First-principles data

[r²SCAN] ZnAl2SnN4 (space group I-4), interstitial H: ΔV_rel(H_i) = 9.7 Å3, change in total magnetic moment of the cell on adding one H atom = 0.00 μ_B